DFT results

With PBEsol, we obtain for Co at the Σ7 (111) twist grain boundary in fcc Cu (segregant areal density 0.86 nm^-2) (remark: the same calculation in r2SCAN missed its lab check; the solute's site lies off the boundary plane) a segregation energy at the most stable site, relative to the most stable site in bulk Cu (negative = bound) of 0.02 eV.